First-principles data

1. MgY2O4 (Fd-3m): r2SCAN static dielectric constant ε_0 13
2. Mg5Se2Te3 (I-4m2): PBEsol+D3(BJ) formation energy per atom -0.9 eV per atom
3. Ag2In (Cm): r2SCAN lowest zone-center optical phonon frequency (negative if imaginary) 56.33 cm⁻¹
4. HfNbTi2N4 (I4/mmm): PBEsol electron-phonon resistivity at 300 K 27 μΩ-cm
5. half-Heusler CdCuSb: LDA electronic DOS in a window of about ±0.2 eV centered on the Fermi energy 0.300 states/eV per atom, mean carrier speed at the Fermi energy 8.947 10⁵ m/s
6. LiCu3 (Pm-3m): PBEsol volume per atom 11 Å³ per atom
7. Ti2Mo2CN (Imm2): HSE06 volume per atom 12 Å³ per atom
8. BeZnSn2N4 (I-4): PBEsol lowest zone-center optical phonon frequency (negative if imaginary) 150.8 cm⁻¹